First-principles data

With r2SCAN molecular dynamics, we obtain for the recoil ejection of SiF from the surface of H-passivated Si(100)-2×1 (one H on every dimer atom) after H-to-F exchange at an areal density of 5.1 nm⁻² (one run with SiF recoiling as a unit at an initial 8.61 eV along the outward normal, bound to the surface by 3 Si–Si bonds, its Si starting 1.52 Å below the uppermost atom, 1.18 nm² supercell at 0 K) a rise of the SiF (at 8.8 fs) of 0.51 Å, a rise of the SiF (at 19.3 fs) of 1.06 Å, a rise of the SiF (at 29.8 fs) of 1.50 Å, a rise of the SiF (at 44.8 fs) of 2.03 Å, a rise of the SiF (at 61.3 fs) of 2.54 Å and a rise of the SiF (at 79.3 fs) of 3.03 Å.